Formula  Space group  Theory  Harmonic mean of the directional hole effective masses [mₑ]  G_H [GPa]  Polycrystalline Young's modulus (Hill) [GPa]  Hill-averaged Poisson ratio  Polycrystalline longitudinal elastic wave velocity v_l [km s⁻¹]
monoclinic barium metatantalate  C2/m  DFT (PBEsol)  1.256  44.34  114.8  0.294  4.631